First-principles data

wurtzite AlN, complex formed by a zinc-on-aluminum substitution and a hydrogen interstitial (Zn_{Al}–H_{i}), charge -1, spin 1/2, about Cs symmetry, nucleus: Al with 4 N at 1.87 to 1.90 Å, 4.0 Å from the atom with the most spin by DD-PBE0 on HSE06 geometries (remark: this charge is never the stable one; the isotropic part lacks core polarization) => isotropic hyperfine parameter a for ²⁷Al 28.0 MHz, axial part b of the aluminum-27 hyperfine interaction (A∥ = A_iso + 2b) 2.42 MHz
α-Al2O3 (space group R-3c, no. 167), complex formed by a lanthanum-on-aluminum substitution and a silicon-on-aluminum substitution (La_{Al}–Si_{Al}), charge 0, spin 1/2, about C1 symmetry, nucleus: Al with 6 O at 1.71 to 2.05 Å, 3.91 Å from the atom with the most spin by r2SCAN on HSE06 geometries (remark: this charge is never the stable one; the isotropic part lacks core polarization) => isotropic hyperfine parameter a for ²⁷Al 51.1 MHz, axial part b of the aluminum-27 hyperfine interaction (A∥ = A_iso + 2b) 2.67 MHz